First-principles data

Compound & Symmetry & System & Functional & Remark & Surface energy [J/m2] & experimental value \\
\hline
(11-20)-oriented Al2AsBi surface & P3m1 & 12.8 Å film & PBE+D3 & doubtful: it includes the strain energy of another functional's geometry & 0.46 & - \\
(001)-oriented fcc Au surface & - & 10.2 Å film & rSCAN & doubtful: it includes the strain energy of another functional's geometry & 0.98 & Au (Fm-3m): mean surface energy 1.39 J/m² (polycrystal) \\
nickeline (NiAs) & P6_3/mmc & (11-20) facet, 9.1 Å film & r2SCAN & - & 1.02 & - \\
quartz (SiO2) & P3_221 & (0001) facet, 7.4 Å film & PBE+D3 & doubtful: it includes the strain energy of another functional's geometry & 2.30 & SiO2 (quartz, P3121): mean surface energy 0.78 J/m² (powder) \\
Ni2AlAs (nickel aluminum arsenide) & Pmc2_1 & (010) facet, 16.7 Å film & PBEsol & - & 1.31 & - \\
TiNiSi2 (titanium nickel silicide) & Pmmn & (100) facet, 3.8 Å film & PBE & doubtful: it includes the strain energy of another functional's geometry & 1.33 & - \\
trogtalite (CoSe2) & - & (001) facet, 8.8 Å film & PBE & - & 0.40 & - \\
(111)-oriented fcc Ni surface & - & 16.0 Å film & PBE & doubtful: it includes the strain energy of another functional's geometry & 1.94 & Ni (Fm-3m): mean surface energy 2.28 J/m² \\
Nb2TaCN2 & I4mm & (110) surface, 8.8 Å film & PBEsol & - & 1.47 & - \\
PtPdSi2 (platinum palladium silicide) & Pmn2_1 & (010) facet, 11.1 Å film & vdW-DF & - & 1.39 & - \\
(11-20)-oriented Al5N2P2As surface & R3m & 5.4 Å film & r2SCAN & doubtful: it includes the strain energy of another functional's geometry & 0.73 & - \\
baddeleyite (ZrO2) & - & (001) facet, 7.8 Å film & LDA & doubtful: it includes the strain energy of another functional's geometry & 1.77 & ZrO2 (monoclinic, P21/c): mean surface energy 2.9 J/m² (surface enthalpy, hydrated surface, averaged over facets, calorimetry on nanoparticles) \\
TlBiSeTe & R3m & (11-20) surface, 8.7 Å film & PBEsol & - & 0.35 & - \\
(100)-oriented tetragonal ZrOS surface & P4/nmm & 9.0 Å film & LDA & doubtful: it includes the strain energy of another functional's geometry & 1.50 & - \\
(111)-oriented Pd surface & Fm-3m & 13.7 Å film & optB88-vdW & doubtful: it includes the strain energy of another functional's geometry & 1.58 & Pd (fcc, Fm-3m): mean surface energy 2.1 J/m² \\
(010)-oriented AgBi2S3Br surface & P2_1/m & 6.0 Å film & PBE+D3(BJ) & doubtful: it includes the strain energy of another functional's geometry & 0.74 & - \\
(110)-oriented L10 PdPt surface & P4/mmm & 13.6 Å film & rev-vdW-DF2 & doubtful: it includes the strain energy of another functional's geometry & 2.09 & - \\
(10-10)-oriented cinnabar-type HgTe surface & - & 15.1 Å film & PBE+D3(BJ) & doubtful: it includes the strain energy of another functional's geometry & 0.42 & - \\
(11-20)-oriented HgZnSeTe surface & R3m & 6.4 Å film & PET-OMAD-S (machine-learned potential) & - & 0.17 & - \\
(010)-oriented ordered Mg0.5Zn0.5O surface & Pmc2_1 & 11.2 Å film & PBEsol & - & 1.30 & - \\
CsI & Fm-3m & (110) surface, 5.4 Å film & PET-OMAD-S (machine-learned potential) & - & 0.12 & - \\
BiNbTe4 (bismuth niobium telluride) & Imma & (110) facet, 8.5 Å film & AM05 & doubtful: it includes the strain energy of another functional's geometry & 0.20 & - \\
rock-salt TiN & Fm-3m & (110) surface, 8.9 Å film & WC & doubtful: it includes the strain energy of another functional's geometry & 2.93 & - \\
InTe & C2/m & (100) surface, 11.5 Å film & PBEsol & - & 0.46 & - \\
(110)-oriented AuCd-type MoIr surface & - & 7.1 Å film & PBE & - & 3.11 & - \\
LiGaS2 (lithium gallium sulfide) & P3m1 & (11-20) facet, 7.6 Å film & PBEsol & - & 0.30 & - \\
TaW2 & P-3m1 & (10-10) surface, 11.8 Å film & PBEsol & doubtful: it includes the strain energy of another functional's geometry & 3.64 & - \\
PdNiGaAs (palladium nickel gallium arsenide) & Pmn2_1 & (100) facet, 7.0 Å film & MACE-MPA-0 (machine-learned potential) & - & 1.00 & - \\
CoFe intermetallic & Cmmm & (010) facet, 4.0 Å film & PBEsol & - & 2.56 & - \\
TiAu4 intermetallic & I4/m & (110) facet, 9.1 Å film & r2SCAN & - & 1.29 & - \\
rock-salt LuS & Fm-3m & (001) surface, 13.3 Å film & PBE & doubtful: it includes the strain energy of another functional's geometry & 0.47 & - \\
AlBNSb & R3m & (11-20) surface, 8.5 Å film & LDA & doubtful: it includes the strain energy of another functional's geometry & 0.63 & - \\